The Be(Ga)–Ge(Ga) pair in monoclinic Ga2O3 (charge +1, spin 1/2, on the Ga site with 4 O at a mean 1.84 Å and the Ga site with 4 O at a mean 1.84 Å, about C1 symmetry, nucleus: Be with 4 O at 1.60 to 1.90 Å, part of the defect, 1.9 Å from the atom with the most spin) was studied in hybrid DFT (HSE06), where its smallest-magnitude principal ⁹Be hyperfine value equals 0.22 MHz, its intermediate-magnitude principal ⁹Be hyperfine value equals 3.57 MHz and its largest-magnitude principal ⁹Be hyperfine value equals 3.72 MHz.